Relaxed structures from a DFT study of SiH2CH3 adsorbed on Ni-terminated δ-Ni2Si(100) (axes b < a < c) precovered with 2.9 PF3 per nm²

They can include metastable forms and reference structures, such as a clean host or a free molecule. Learned potentials proposed many of the starting structures, and made any amorphous part.

A slab (CF9H5Ni48P3Si25), relaxed in rev-vdW-DF2 with the first 32 atoms held:
91
Lattice="10.2355 0 0 -0.551 10.2207 0 0 0 22.5" pbc="T T F"
Ni 0.311 1.679 6
Ni 7.85 4.234 6
Ni 5.154 6.789 6
Ni 2.457 9.344 6
Ni 4.737 0.949 6.646
Ni 2.041 3.504 6.646
Ni 9.58 6.059 6.646
Ni 6.883 8.614 6.646
Si 9.008 0.055 6.872
Si 6.311 2.61 6.872
Si 3.615 5.165 6.872
Si 0.918 7.72 6.872
Si 2.542 1.332 7.232
Si -0.155 3.887 7.232
Si 7.384 6.443 7.232
Si 4.687 8.998 7.232
Ni 8.507 2.226 7.459
Ni 5.81 4.782 7.459
Ni 3.114 7.337 7.459
Ni 0.417 9.892 7.459
Ni 6.777 0.401 8.104
Ni 4.081 2.956 8.104
Ni 1.384 5.511 8.104
Ni 8.923 8.067 8.104
Ni 0.762 2.154 8.508
Ni 8.3 4.709 8.508
Ni 5.604 7.264 8.508
Ni 2.907 9.819 8.508
Ni 9.268 0.329 9.154
Ni 6.571 2.884 9.154
Ni 3.874 5.439 9.154
Ni 1.178 7.994 9.154
Si 4.999 1.225 9.334
Si 2.302 3.779 9.314
Si 9.84 6.335 9.318
Si 7.14 8.89 9.321
Si 3.363 7.601 9.711
Si 8.738 2.467 9.785
Si 6.02 5.02 9.795
Si 0.652 10.128 9.784
Ni 2.774 1.577 9.922
Ni 0.096 4.16 9.907
Ni 7.612 6.687 9.903
Ni 4.927 9.25 9.925
Ni 7.189 0.83 10.569
Ni 4.481 3.377 10.573
Ni 1.908 6.026 10.644
Ni 9.329 8.512 10.559
Ni 0.351 1.709 11.049
Ni 7.853 4.243 11.03
Ni 5.079 6.824 11.065
Ni 2.513 9.3 11.067
Ni 2.021 3.517 11.538
Ni 6.863 8.585 11.55
Ni 4.712 0.926 11.559
Ni 9.502 6.005 11.553
Si 0.903 7.685 12.005
Si 2.528 1.329 12.235
Ni 8.477 2.194 12.239
Si 6.233 2.538 12.219
Si -0.168 3.816 12.19
Ni 5.771 4.752 12.236
Si 3.541 5.121 12.201
Si 7.289 6.442 12.196
Si 4.685 8.995 12.238
Ni 0.407 9.874 12.24
Si 8.403 10.198 12.161
Ni 3.114 7.341 12.657
Ni 8.919 7.994 12.941
Ni 6.779 0.376 12.978
Ni 4.029 2.947 12.969
Ni 1.259 5.479 12.972
Si 9.546 6.099 14.001
H 0.855 5.868 14.504
H 9.381 7.693 14.473
P 3.496 7.531 14.698
P 7.142 0.544 15.02
P 3.781 2.986 15.026
H 7.475 5.187 15.07
H 8.84 4.042 15.209
C 8.558 5.104 15.245
F 4.988 7.348 15.19
F 3.157 8.898 15.408
F 8.597 0.214 15.55
F 2.352 3.332 15.608
F 7.009 1.976 15.689
F 2.836 6.579 15.775
F 4.043 1.683 15.879
F 4.619 4 15.904
F 5.794 9.952 16.112
H 8.778 5.487 16.253

A slab (CF9H5Ni48P3Si25), relaxed in rev-vdW-DF2 with the first 32 atoms held:
91
Lattice="10.2355 0 0 -0.551 10.2207 0 0 0 22.5" pbc="T T F"
Ni 0.311 1.679 6
Ni 7.85 4.234 6
Ni 5.154 6.789 6
Ni 2.457 9.344 6
Ni 4.737 0.949 6.646
Ni 2.041 3.504 6.646
Ni 9.58 6.059 6.646
Ni 6.883 8.614 6.646
Si 9.008 0.055 6.872
Si 6.311 2.61 6.872
Si 3.615 5.165 6.872
Si 0.918 7.72 6.872
Si 2.542 1.332 7.232
Si -0.155 3.887 7.232
Si 7.384 6.443 7.232
Si 4.687 8.998 7.232
Ni 8.507 2.226 7.459
Ni 5.81 4.782 7.459
Ni 3.114 7.337 7.459
Ni 0.417 9.892 7.459
Ni 6.777 0.401 8.104
Ni 4.081 2.956 8.104
Ni 1.384 5.511 8.104
Ni 8.923 8.067 8.104
Ni 0.762 2.154 8.508
Ni 8.3 4.709 8.508
Ni 5.604 7.264 8.508
Ni 2.907 9.819 8.508
Ni 9.268 0.329 9.154
Ni 6.571 2.884 9.154
Ni 3.874 5.439 9.154
Ni 1.178 7.994 9.154
Si 4.999 1.223 9.318
Si 2.301 3.779 9.314
Si 9.841 6.335 9.334
Si 7.144 8.886 9.32
Si 6.061 5.045 9.711
Si 8.73 2.474 9.784
Si 3.34 7.559 9.795
Si 0.644 10.136 9.785
Ni 2.8 1.597 9.907
Ni 0.078 4.132 9.922
Ni 7.623 6.696 9.925
Ni 4.92 9.239 9.903
Ni 7.2 0.831 10.559
Ni 4.566 3.507 10.644
Ni 1.782 5.934 10.573
Ni 9.33 8.501 10.569
Ni 0.339 1.72 11.049
Ni 2.466 9.348 11.03
Ni 7.803 4.288 11.067
Ni 5.193 6.717 11.065
Ni 2.055 3.485 11.539
Ni 6.855 8.593 11.549
Ni 4.687 0.869 11.553
Ni 9.558 6.033 11.56
Si 6.276 2.593 12.005
Si 2.472 1.315 12.191
Ni 8.489 2.215 12.24
Si -0.158 3.873 12.236
Si 3.575 5.089 12.201
Si 7.381 6.44 12.239
Ni 3.086 7.296 12.236
Si 0.85 7.639 12.22
Si 4.692 8.903 12.195
Ni 0.386 9.861 12.24
Si 8.383 10.218 12.161
Ni 5.814 4.782 12.657
Ni 6.704 0.393 12.941
Ni 4.055 2.831 12.972
Ni 1.377 5.46 12.97
Ni 8.897 8.068 12.978
Si 4.778 0.918 14.001
H 6.379 0.839 14.472
H 4.467 2.447 14.504
P 5.981 5.176 14.698
P 1.429 5.219 15.026
P 9.042 8.442 15.02
H 3.374 9.022 15.032
H 2.769 0.147 15.248
F 5.718 6.657 15.188
C 3.284 10.098 15.243
F 7.363 4.911 15.411
F 8.626 9.875 15.548
F 1.85 3.812 15.613
F 0.243 8.394 15.69
F 5.063 4.468 15.774
F 0.113 5.413 15.878
F 2.395 6.112 15.903
F 8.276 7.599 16.112
H 4.246 0.07 16.246

A slab (CF9H5Ni48P3Si25), relaxed in rev-vdW-DF2 with the first 32 atoms held:
91
Lattice="10.2355 0 0 -0.551 10.2207 0 0 0 22.5" pbc="T T F"
Ni 0.311 1.679 6
Ni 7.85 4.234 6
Ni 5.154 6.789 6
Ni 2.457 9.344 6
Ni 4.737 0.949 6.646
Ni 2.041 3.504 6.646
Ni 9.58 6.059 6.646
Ni 6.883 8.614 6.646
Si 9.008 0.055 6.872
Si 6.311 2.61 6.872
Si 3.615 5.165 6.872
Si 0.918 7.72 6.872
Si 2.542 1.332 7.232
Si -0.155 3.887 7.232
Si 7.384 6.443 7.232
Si 4.687 8.998 7.232
Ni 8.507 2.226 7.459
Ni 5.81 4.782 7.459
Ni 3.114 7.337 7.459
Ni 0.417 9.892 7.459
Ni 6.777 0.401 8.104
Ni 4.081 2.956 8.104
Ni 1.384 5.511 8.104
Ni 8.923 8.067 8.104
Ni 0.762 2.154 8.508
Ni 8.3 4.709 8.508
Ni 5.604 7.264 8.508
Ni 2.907 9.819 8.508
Ni 9.268 0.329 9.154
Ni 6.571 2.884 9.154
Ni 3.874 5.439 9.154
Ni 1.178 7.994 9.154
Si 4.998 1.222 9.313
Si 2.302 3.781 9.313
Si 9.841 6.338 9.338
Si 7.143 8.885 9.314
Si 6.061 5.045 9.711
Si 8.732 2.474 9.78
Si 3.338 7.554 9.802
Si 0.645 10.133 9.786
Ni 2.8 1.597 9.903
Ni 0.08 4.136 9.915
Ni 7.621 6.696 9.926
Ni 4.916 9.237 9.901
Ni 7.2 0.827 10.553
Ni 4.563 3.513 10.646
Ni 1.779 5.936 10.583
Ni 9.327 8.499 10.569
Ni 0.341 1.721 11.047
Ni 2.468 9.341 11.032
Ni 7.811 4.287 11.06
Ni 5.188 6.7 11.087
Ni 4.681 0.87 11.547
Ni 2.059 3.487 11.537
Ni 6.844 8.595 11.538
Ni 9.552 6.039 11.564
Si 6.277 2.59 11.977
Si 8.379 10.218 12.148
Si 2.471 1.317 12.185
Ni 8.488 2.214 12.236
Si -0.16 3.87 12.215
Si 3.577 5.089 12.221
Si 7.37 6.441 12.241
Si 4.681 8.903 12.192
Ni 0.386 9.859 12.229
Ni 3.078 7.292 12.252
Si 0.842 7.633 12.271
Ni 5.832 4.772 12.668
Ni 6.699 0.4 12.932
Ni 4.062 2.83 12.978
Ni 1.366 5.444 12.978
Ni 8.879 8.075 12.971
Si 4.771 0.911 13.995
H 6.368 0.837 14.466
H 4.444 2.445 14.512
P 6.041 4.843 14.744
P 1.262 5.08 15.019
P 8.807 8.501 15.003
H 2.744 0.03 15.144
H 3.491 9.02 15.117
C 3.278 10.092 15.239
F 6.723 3.627 15.49
F 6.878 5.988 15.451
F 9.58 9.791 15.505
F 1.985 3.795 15.59
F -0.151 4.821 15.678
F 4.754 4.982 15.652
F 7.42 8.818 15.691
F 1.817 6.125 16.066
F 9.367 7.504 16.09
H 4.135 0.175 16.252

A slab (CF9H5Ni48P3Si25), relaxed in rev-vdW-DF2 with the first 32 atoms held:
91
Lattice="10.2355 0 0 -0.551 10.2207 0 0 0 22.5" pbc="T T F"
Ni 0.311 1.679 6
Ni 7.85 4.234 6
Ni 5.154 6.789 6
Ni 2.457 9.344 6
Ni 4.737 0.949 6.646
Ni 2.041 3.504 6.646
Ni 9.58 6.059 6.646
Ni 6.883 8.614 6.646
Si 9.008 0.055 6.872
Si 6.311 2.61 6.872
Si 3.615 5.165 6.872
Si 0.918 7.72 6.872
Si 2.542 1.332 7.232
Si -0.155 3.887 7.232
Si 7.384 6.443 7.232
Si 4.687 8.998 7.232
Ni 8.507 2.226 7.459
Ni 5.81 4.782 7.459
Ni 3.114 7.337 7.459
Ni 0.417 9.892 7.459
Ni 6.777 0.401 8.104
Ni 4.081 2.956 8.104
Ni 1.384 5.511 8.104
Ni 8.923 8.067 8.104
Ni 0.762 2.154 8.508
Ni 8.3 4.709 8.508
Ni 5.604 7.264 8.508
Ni 2.907 9.819 8.508
Ni 9.268 0.329 9.154
Ni 6.571 2.884 9.154
Ni 3.874 5.439 9.154
Ni 1.178 7.994 9.154
Si 5 1.238 9.326
Si 2.298 3.78 9.338
Si 9.838 6.328 9.331
Si 7.145 8.884 9.284
Si 8.75 2.48 9.702
Si 6.036 4.995 9.816
Si 3.358 7.589 9.771
Si 0.646 10.147 9.775
Ni 2.77 1.586 9.92
Ni 0.072 4.139 9.93
Ni 7.611 6.671 9.908
Ni 4.958 9.284 9.894
Ni 9.335 8.508 10.525
Ni 4.46 3.395 10.586
Ni 1.82 5.936 10.552
Ni 7.28 0.957 10.722
Ni 2.522 9.405 11.04
Ni 0.242 1.707 11.061
Ni 7.855 4.068 11.123
Ni 5.179 6.823 11.052
Ni 4.751 0.963 11.545
Ni 6.891 8.607 11.503
Ni 1.99 3.486 11.572
Ni 9.464 5.981 11.571
Si 0.884 7.691 11.889
Si 8.403 10.218 12.133
Si 2.537 1.331 12.236
Si -0.196 3.822 12.224
Si 3.521 5.091 12.225
Si 7.292 6.443 12.214
Ni 3.085 7.314 12.245
Si 4.666 8.972 12.156
Ni 0.414 9.882 12.211
Si 6.275 2.526 12.326
Ni 5.766 4.75 12.258
Ni 8.541 2.17 12.767
Ni 1.269 5.533 12.931
Ni 8.925 8.037 12.894
Ni 4.046 2.931 12.989
Ni 6.708 0.262 13.054
Si 9.654 6.243 14.028
H 9.534 7.88 14.378
H 1.019 6.059 14.453
P 9.174 1.999 14.751
H 7.878 4.771 14.97
P 5.723 9.761 14.966
P 3.944 3.004 15.061
F 0.238 2.771 15.241
F 5.963 8.214 15.222
F 9.597 0.586 15.321
C 8.624 5.466 15.386
F 4.211 9.82 15.433
F 3.476 4.341 15.761
F 3.008 2.011 15.855
F 8.224 2.437 15.93
F 5.263 2.774 15.906
H 8.076 6.27 15.898
H 9.244 4.931 16.116
F 6.917 0.052 16.316

A slab (CF9H5Ni48P3Si25), relaxed in rev-vdW-DF2 with the first 32 atoms held:
91
Lattice="10.2355 0 0 -0.551 10.2207 0 0 0 22.5" pbc="T T F"
Ni 0.311 1.679 6
Ni 7.85 4.234 6
Ni 5.154 6.789 6
Ni 2.457 9.344 6
Ni 4.737 0.949 6.646
Ni 2.041 3.504 6.646
Ni 9.58 6.059 6.646
Ni 6.883 8.614 6.646
Si 9.008 0.055 6.872
Si 6.311 2.61 6.872
Si 3.615 5.165 6.872
Si 0.918 7.72 6.872
Si 2.542 1.332 7.232
Si -0.155 3.887 7.232
Si 7.384 6.443 7.232
Si 4.687 8.998 7.232
Ni 8.507 2.226 7.459
Ni 5.81 4.782 7.459
Ni 3.114 7.337 7.459
Ni 0.417 9.892 7.459
Ni 6.777 0.401 8.104
Ni 4.081 2.956 8.104
Ni 1.384 5.511 8.104
Ni 8.923 8.067 8.104
Ni 0.762 2.154 8.508
Ni 8.3 4.709 8.508
Ni 5.604 7.264 8.508
Ni 2.907 9.819 8.508
Ni 9.268 0.329 9.154
Ni 6.571 2.884 9.154
Ni 3.874 5.439 9.154
Ni 1.178 7.994 9.154
Si 5.003 1.213 9.322
Si 2.296 3.776 9.288
Si 9.835 6.329 9.298
Si 7.134 8.892 9.328
Si 8.729 2.463 9.792
Si 6.042 5.012 9.793
Si 3.352 7.588 9.756
Si 0.635 10.136 9.791
Ni 2.781 1.583 9.895
Ni 0.082 4.138 9.905
Ni 7.619 6.692 9.907
Ni 4.919 9.24 9.945
Ni 7.188 0.835 10.575
Ni 4.5 3.369 10.57
Ni 1.82 5.972 10.562
Ni 9.311 8.505 10.567
Ni 5.169 6.811 11.049
Ni 2.479 9.369 11.042
Ni 0.348 1.738 11.056
Ni 7.907 4.275 11.058
Ni 4.716 0.922 11.544
Ni 2.019 3.515 11.504
Ni 9.595 6.032 11.519
Ni 6.855 8.589 11.552
Si 3.581 5.108 12.101
Si 0.863 7.678 12.096
Si 2.516 1.319 12.183
Ni 8.493 2.213 12.248
Si 6.236 2.531 12.214
Si -0.143 3.892 12.248
Ni 5.806 4.741 12.246
Si 7.376 6.419 12.207
Ni 0.377 9.884 12.238
Si 8.381 10.199 12.208
Ni 3.094 7.326 12.312
Si 4.67 8.983 12.29
Ni 8.914 8.004 12.949
Ni 6.757 0.382 12.977
Ni 4.005 2.933 12.952
Ni 1.412 5.511 12.981
Si 2.571 6.901 14.486
H 1.526 5.606 14.599
P 3.502 2.636 14.95
P 6.935 0.599 15.033
P 8.775 7.598 14.983
H 4.739 5.796 15.109
H 1.77 7.967 15.162
F 1.994 2.853 15.37
F 3.672 1.177 15.54
F 9.137 6.141 15.478
C 4.044 6.507 15.577
F 8.359 0.416 15.696
F 6.6 2.002 15.681
F 7.345 7.686 15.658
H 4.583 7.45 15.758
F 5.562 9.921 16.04
F 4.16 3.427 16.149
F 9.579 8.4 16.076
H 3.719 6.107 16.549

A slab (F9Ni48P3Si24), relaxed in rev-vdW-DF2 with the first 32 atoms held:
84
Lattice="10.2355 0 0 -0.551 10.2207 0 0 0 22.5" pbc="T T F"
Ni 0.311 1.679 6
Ni 7.85 4.234 6
Ni 5.154 6.789 6
Ni 2.457 9.344 6
Ni 4.737 0.949 6.646
Ni 2.041 3.504 6.646
Ni 9.58 6.059 6.646
Ni 6.883 8.614 6.646
Si 9.008 0.055 6.872
Si 6.311 2.61 6.872
Si 3.615 5.165 6.872
Si 0.918 7.72 6.872
Si 2.542 1.332 7.232
Si -0.155 3.887 7.232
Si 7.384 6.443 7.232
Si 4.687 8.998 7.232
Ni 8.507 2.226 7.459
Ni 5.81 4.782 7.459
Ni 3.114 7.337 7.459
Ni 0.417 9.892 7.459
Ni 6.777 0.401 8.104
Ni 4.081 2.956 8.104
Ni 1.384 5.511 8.104
Ni 8.923 8.067 8.104
Ni 0.762 2.154 8.508
Ni 8.3 4.709 8.508
Ni 5.604 7.264 8.508
Ni 2.907 9.819 8.508
Ni 9.268 0.329 9.154
Ni 6.571 2.884 9.154
Ni 3.874 5.439 9.154
Ni 1.178 7.994 9.154
Si 5.002 1.221 9.331
Si 2.298 3.78 9.312
Si 9.837 6.334 9.334
Si 7.144 8.886 9.33
Si 3.363 7.6 9.723
Si 8.734 2.468 9.792
Si 6.029 5.016 9.799
Si 0.651 10.129 9.788
Ni 2.775 1.573 9.915
Ni 0.093 4.153 9.913
Ni 7.611 6.684 9.925
Ni 4.925 9.245 9.927
Ni 9.339 8.507 10.527
Ni 7.186 0.823 10.569
Ni 4.486 3.368 10.568
Ni 1.877 6.06 10.606
Ni 0.344 1.72 11.047
Ni 7.889 4.272 11.037
Ni 5.092 6.815 11.068
Ni 2.495 9.281 11.072
Ni 2.016 3.486 11.525
Ni 4.703 0.909 11.553
Ni 9.557 6.033 11.561
Ni 6.842 8.564 11.55
Si 3.55 5.107 12.141
Si 2.523 1.31 12.227
Ni 8.473 2.201 12.226
Si 6.226 2.522 12.229
Si -0.178 3.862 12.237
Ni 5.789 4.744 12.221
Si 0.86 7.651 12.196
Si 4.67 8.976 12.249
Ni 0.39 9.867 12.217
Si 8.391 10.198 12.157
Si 7.358 6.415 12.257
Ni 3.109 7.321 12.629
Ni 1.326 5.446 12.899
Ni 8.89 8.023 12.867
Ni 6.766 0.359 12.964
Ni 4.023 2.94 12.954
P 3.191 7.421 14.696
P 7.052 0.379 15.023
P 3.753 2.97 15.008
F 4.557 7.126 15.422
F 2.805 8.767 15.417
F 2.316 3.326 15.561
F 2.283 6.453 15.565
F 7.872 10.043 15.584
F 7.056 1.764 15.782
F 3.988 1.656 15.852
F 4.583 3.967 15.906
F 5.547 9.816 16.003
